Simulation summary

Compound	Symmetry	System	Method	Remark	Result
a-InGaZnO (In:Ga:Zn = 2:3:1)	-	O atom (bonded to 1 In, 2 Ga and 1 Zn; to 1 In and 3 Ga without the defect; 2.59 Å from the defect) at an O vacancy with one H 3.9 Å away (charge -1; as H on metal; the missing O was bonded to 1 In, 2 Ga and 1 Zn; the metals nearest to the vacant site are Zn at 1.5 Å, Ga at 1.8 Å, Ga at 2.1 Å, Zn at 2.6 Å and In at 3.6 Å)	DFT (r2SCAN)	not checked against measurements; a learned potential made the glass; metals trap two of the electrons, and in HSE06 such forms are almost never as stable as charge +1; without the cell's charged background, about 0.2 eV higher per unit of positive charge; with the core hole its sign may differ	initial-state chemical shift of the O 1s binding energy from its mean in the defect-free film -0.32 eV; initial-state oxygen 1s core-electron binding energy minus that of the same atom without the defect -0.06 eV
Si on Ga's site with added H near the interface of Al2O3 on GaN(0001)	-	6.1 Å into the GaN from interface 1, the Ga face, (0001), of GaN against Al2O3	TASK	one site in one model; one charge is only metastable; the passivant doesn't stay bonded at the defect; the same calculation in HSE06 missed its lab check	Et − Ev (+2/+1), GaN 3.15 eV
the reaction Al(C2H5)2(acac)* → Al(C2H5)(acac)* + C2H5* on Al-terminated Ni2Al3(10-11)	-	acac: acetylacetonate	r2SCAN+rVV10//rev-vdW-DF2	this method puts whole depositions too far uphill	reaction energy for separately adsorbed reactants and products -0.41 eV
4H-carborundum	-	vacancy–Cl defect pair (v_Si–Cl_C), energetically preferred configuration in each charge state	hybrid DFT (HSE06)	not checked against measurements	defect level E(0/-1) − Ev, hydrostatic strain with ΔV/V₀ = -1.5% 1.940 eV; defect level E(0/-1) − Ev, hydrostatic strain with ΔV/V₀ = +1.5% 1.935 eV; ε(0/-1) − E_VBM at -2% biaxial (001) strain 1.896 eV; ε(0/-1) − E_VBM at +2% biaxial (001) strain 1.809 eV; (0/-1) charge transition level above the VBM at -1% strain under uniaxial stress along [100], most favorable defect orientation 1.868 eV; (0/-1) charge transition level above the VBM at +1% strain under uniaxial stress along [100], most favorable defect orientation 1.868 eV
corundum (aluminium oxide)	-	Rh on the Al site (Rh_Al), q = -2, S = 1, approximate C3 symmetry	hybrid DFT (HSE06)	-	integrated spin density summed over all Al sites 0.00 electrons; integrated spin density summed over all O sites 0.37 electrons; integrated spin density summed over all Rh sites 1.63 electrons
a-InGaZnO (In:Ga:Zn = 3:2:1)	-	O atom (bonded to 2 In and 1 Ga; 2.63 Å from the defect) at an O vacancy with two H 2.1 and 4.1 Å away (charge +2; as one H on metal and a hydroxyl; the missing O was bonded to 1 In and 2 Ga; the metals nearest to the vacant site are Ga at 2.4 Å, In at 2.5 Å, Ga at 2.6 Å, In at 3.2 Å and In at 3.3 Å)	DFT (r2SCAN)	not checked against measurements; a learned potential made the glass; without the cell's charged background, about 0.2 eV higher per unit of positive charge; with the core hole its sign may differ	initial-state chemical shift of the O 1s binding energy from its mean in the defect-free film 0.19 eV; initial-state oxygen 1s core-electron binding energy minus that of the same atom without the defect 0.63 eV
Si-H bond cleavage in SiF3-H by HF in the presence of H3O⁺ in water	-	with 3 extra waters treated explicitly, 1 mol L⁻¹ preassembled etchant, via an associative path other than the lowest path identified	r2SCAN-D4/SMD//B3LYP-D4	this method missed its lab check	Gibbs free energy barrier at 25 °C (largest rise from the reactants or any preceding minimum) 60.1 kJ mol⁻¹
Cu (copper)	Fm-3m, No. 225	ordered alloy with Ge substituting for 1 of 16 Cu atoms, neutral Cu15Ge cell with Im-3m symmetry, [110] tension, lateral contraction and shears free to relax	DFT (r2SCAN)	-	true stress σ at a tensile strain of 1% 1.35 GPa; true stress σ at a tensile strain of 2.5% 2.93 GPa; true stress σ at a tensile strain of 5% 4.47 GPa; true stress σ at a tensile strain of 6.2% 4.83 GPa; true stress σ at a tensile strain of 7.5% 4.87 GPa; true stress σ at a tensile strain of 8.1% 4.78 GPa
a single In adatom on Al(100)	-	-	transition-state theory on PBEsol with r2SCAN+rVV10's prefactor	the same calculation in r2SCAN+rVV10 missed its lab check on barriers	adatom hop rate per path along the easy diffusion direction at 25 °C 1.3e+07 s⁻¹; adatom hop rate per path along the easy diffusion direction at 100 °C 1.4e+08 s⁻¹; adatom hop rate per path along the easy diffusion direction at 250 °C 2.2e+09 s⁻¹; adatom hop rate per path along the easy diffusion direction at 400 °C 9.7e+09 s⁻¹
the aqueous cleavage of the Al-N bond of Al(OH)2(H2O)-NHAl(OH)2(H2O) (a cluster model of AlN) by NH2OH (by its O)	-	3 further explicit waters, etchant at 1 mol/L, a path on which the metal first binds the new group	LC-ωPBE-D3(BJ)/SMD//B3LYP-D4	this method missed its lab check; the metal has fewer neighbors than in many solids, so may react far more easily than its film; the metal may hold too few waters; ωB97M-V's barriers on metals are below measured ones; forms with a further bridge, which can be much lower, were left out	base-10 logarithm of the per-bond Eyring rate in s⁻¹ at 25 °C and an etchant concentration of 1 mol L⁻¹ 1.0
single-layer CuSbP2Se6 with the CuInP2S6 structure	-	uniform polarization reversal at fixed lattice, starting with the dipole pointing up, s is the path length over all atoms	r2SCAN+rVV10	not checked against measurements	relative energy ΔE at path coordinate s = 0.28 Å 18.4 meV per 10-atom cell; relative energy ΔE at path coordinate s = 0.63 Å 52.0 meV per 10-atom cell; relative energy ΔE at path coordinate s = 1.06 Å 57.8 meV per 10-atom cell; relative energy ΔE at path coordinate s = 1.36 Å 65.5 meV per 10-atom cell; relative energy ΔE at path coordinate s = 1.83 Å 39.5 meV per 10-atom cell; relative energy ΔE at path coordinate s = 2.21 Å 8.3 meV per 10-atom cell
wurtzite gallium(III) nitride	P6_3mc, No. 186	Cd–As defect pair (Cd_Ga–As_N), charge +1, atom: Ga with 3 N at 1.91 to 1.95 Å and 1 As at 2.30 Å, 2.3 Å from the defect	r2SCAN ΔSCF	such values missed their lab check, which had only other elements	initial-state Ga 2p binding-energy shift with respect to the pristine crystal 0.76 eV
reaction Ir(hfac)(CO)2* → Ir(hfac)(CO)* + CO* on Ir(211) precovered with 7.7 NH per nm²	-	1.82 nm² cell, hfac: hexafluoroacetylacetonate	harmonic transition-state theory on rev-vdW-DF2	this method missed its lab check on clean surfaces' barriers; an adsorbed state may be short-lived; it may split as it lands; may be too fast, as any rise to the separated fragments isn't counted	log10 k_fwd (s⁻¹) at 200 °C 13.0; log10 k_fwd (s⁻¹) at 300 °C 13.1; log10 k_fwd (s⁻¹) at 400 °C 13.1
amorphous In-Ga-O with In:Ga = 1:2	-	O atom (bonded to 2 In and 1 Ga at 1.87 to 2.15 Å), sample 6, generated by quenching, no defect introduced	DFT (r2SCAN)	such values missed their lab check; a learned potential made the glass	¹⁷O QCC (C_Q) 4.07 MHz; quadrupolar asymmetry parameter ηQ 0.34
gaseous SnOI2	-	name: diiodooxotin	ωB97M-V//ωB97X-D3(BJ)	-	I 5p character of the excess-electron orbital in the relaxed anion 38 %; Sn 5s character of the excess-electron orbital in the relaxed anion 26 %; Sn 5p character of the excess-electron orbital in the relaxed anion 22 %; O 2p character of the excess-electron orbital in the relaxed anion 10 %
(0001)-oriented wurtzite-phase ZnO, surface-hydroxylated to 5.6 bridging OH groups/nm²	-	surface Zn atom (bonded to 4 O; 1.3 Å below the adsorbate-free surface's top heavy atom) beside the adsorbed product of the step OH* + HCOOH → O2CH* + H2O, coverage 0.92 × 10¹⁴ cm⁻²	HSE06 ΔSCF on r2SCAN+rVV10 geometries	the slab has an unscreened polarization field; the slab's own field lowers the top's lines by roughly 0.2 eV against the substrate's; the product may have lower forms	zinc 2p3/2 core-electron binding energy shift (ΔCEBE) from the same level in the substrate 0.77 eV
As dangling bond with one As, one Ga and one In back-bond near the Al2O3/As-terminated In0.5Ga0.5As(001) interface	-	1.4 Å into the In0.5Ga0.5As from interface 2, the lower As-terminated (001) face of In0.5Ga0.5As against Al2O3, total charge 0, reaction: among the atoms of As• + H2S, a step that forms As-S	hybrid DFT (HSE06)	one path at one site in one model; a more direct path may be much lower; a doubtful saddle; no saddle lies above both ends; not checked against measurements	backward barrier 0.32 eV
cubic BAs	F-43m	interstitial Zn, charge +2	PBEsol (partly with r2SCAN force constants) + T-matrix	not checked against measurements	first (lowest) phonon-scattering resonance frequency, from phase shifts, whether sharp or broad 3.8 THz
monoclinic gallia	-	Zn–S defect pair (Zn_Ga–S_O), charge 0, spin 1/2, on the Ga site with 4 O at a mean 1.84 Å and the O site with 3 Ga at a mean 1.91 Å, about Cs symmetry, nucleus: S with 1 Zn at 2.31 Å and 2 Ga at 2.31 to 2.32 Å, part of the defect and with the most spin	r2SCAN on HSE06 geometries	this charge is never the stable one	quadrupole coupling constant (QCC) eQV_zz/h for sulfur-33 -33.2 MHz; atomic spin population (Voronoi partitioning) 0.667 electrons
tetragonal P42/nmc phase of HfO2 with Al (3.12% of cation sites) and Y (3.12% of cation sites), charge-balanced by vacancies on 1.56% of the O sublattice	-	zero stress, one Hf30AlYO63 special quasirandom structure (SQS)	r2SCAN+rVV10	this method missed its lab check; the tetragonal cell is distorted, and is tetragonal only on average	⟨ε^S⟩, static relative permittivity 31.2; smallest principal value of εr^S (static) 18.6; middle eigenvalue of the static dielectric tensor at fixed strain 36.0; maximum principal value of the clamped static dielectric tensor (constant strain) 39.1
dissociation of adsorbed HCOOH to adsorbed CHOH and O on Mo(110) with 2.3 preadsorbed acetylacetonate ligands per nm²	-	1.75 nm² cell, acac: acetylacetonate	r2SCAN+rVV10//rev-vdW-DF2	the same calculation in rev-vdW-DF2 missed its lab check on clean surfaces' barriers; the layer has a lower arrangement that the search missed; the clean surface's cell may differ in width	transition-state destabilization relative to the clean surface, both energies referenced to the gas (positive = less stable) 0.34 eV
Ru65Nb35 as a non-crystalline solid	-	from a melt-quench simulation	DFT (PBEsol)	a learned potential made the glass	N(EF) 0.92 states/(eV atom)
Pt (platinum)	Fm-3m, No. 225	Pt-site Sb at the energy barrier top for 1/6[11-2] shear on (111)	RPBE on r2SCAN geometries	not checked against measurements	segregation energy at the site closest to the fault plane (negative = bound) -0.197 eV
Nb6 cluster adsorbed on monolayer MoSe2	-	lowest-energy structure found, unreacted with the surface	DFT (PBEsol)	the same calculation in r2SCAN+rVV10 missed its lab check; the program warned about an electronic state	detachment energy of one atom to an isolated adatom 3.58 eV; average binding energy per atom of the supported cluster, free-atom reference (positive = bound) 5.38 eV